First-principles data

Crystal & Space group & Case & Functional & Remark & Result \\
\hline
Sb$_2$O$_3$ (diantimony trioxide) & Pccn, No. 56 & under biaxial strain of +0.5% in the (010) plane & DFT (PBEsol) & - & maximum first-shell Sb–neighbour separation r$_{max}$ 2.062 Å; lattice strain Δd/d$_0$ of the (010) planes -0.031 % \\
NiO (nickel monoxide) & - & sheet, biaxial strain ε$_∥$ = +0.75% & HSE03 & doubtful: this k-mesh is coarse for a metal & E$_{vac}$ − E$_F$ 4.8 eV \\